With PET-OMat-S (machine-learned potential), we obtain for Sn4SiCGe4 in Imm2 (remark: doubtful: the cell and its end members may not have kept one structure) an energy of mixing from Si5CGe4 and Sn5CGe4 in the Imm2 structure of 75.81 meV/atom.